PBEsol predicts that ordered Hf0.25Ti0.75Si (Pm) has a density of electronic states g(E) within roughly 0.2 eV on either side of the Fermi level of 0.299 states/eV per atom.